the aqueous cleavage of the Si-O bond of Si(OH)2F-OSiH3 (a cluster model of SiO2) by H2PO4⁻, 3 further explicit waters, etchant at 1 mol/L, associative path; r2SCAN-D4/SMD//B3LYP-D4 (remark: this method missed its lab check); ΔG‡(25 °C, largest rise from reactants or any earlier minimum) 44.0 kJ mol⁻¹; log10 of the pseudo-first-order Eyring rate constant per bond in s⁻¹ at 25 °C and 1 mol/L etchant 5.1
aqueous B-O scission with the HF/H₃O⁺ pair as the etchant (B(OH)₂-OB(OH)₂ cluster for B₂O₃), explicit solvation by 3 extra waters, 1 molar etchant in preassociated form, associative channel; ωB97M-V/SMD//B3LYP-D4 (remark: this method missed its lab check); ΔG‡(25 °C, largest rise from reactants or any earlier minimum) 50.2 kJ mol⁻¹; common logarithm of the transition-state theory (TST) rate per bond per second with 1 molar pre-associated etchant at 25 °C 4.0